GaAlPAs (space group P3m1), +3% biaxial strain in the (0001) plane by PBEsol -> orientationally averaged effective hole mass (harmonic average) 0.333 m_0, strain energy per atom 19.75 meV/atom, average in-plane stress (tensile positive) 4.807 GPa